RPBE gives a single Ta adatom at an A step (with a square microfacet) of Cu(111) (remark: the same calculation in r2SCAN+rVV10 missed its lab check on barriers; the adatom is metastable, as it's lower once it enters or rearranges the surface; functionals disagree on its spin) a hopping barrier on the upper terrace of 0.071 eV, a hopping barrier along the step's foot of 0.327 eV, a barrier for descending the step by a hop, from its upper edge of 1.011 eV, a Ehrlich-Schwoebel barrier by a hop (descent saddle less terrace saddle) of 0.933 eV, a barrier for descending the step by exchange, from its upper edge of 0.005 eV and a Ehrlich-Schwoebel barrier by exchange (descent saddle less terrace saddle) of -0.073 eV.
RPBE//r2SCAN+rVV10 predicts that the reaction O-Zr(NEtMe)3* + H2O + H2O → O-Zr(NEtMe)2(OH)* + HNEtMe + H2O (co-reactant's ligand exchange; following O-H* + Zr(NEtMe)4 → O-Zr(NEtMe)3* + HNEtMe; the grafted Zr is bonded to one O and one OH of the surface) on (101) surface of α-cristobalite SiO₂ with 4.9 Q³ silanols per nm² (1.63 nm² supercell) (remark: r2SCAN+rVV10 missed its lab check on barriers; a barrierless path may exist; other bonds change too) has an activation barrier (from the adsorbed state) of 0.75 eV, a transition-state energy (relative to the separated reactants) of 0.15 eV, a reverse barrier (from the adsorbed products) of 1.48 eV and an overall barrier (largest rise from any state to a later one, desorption included) of 0.75 eV.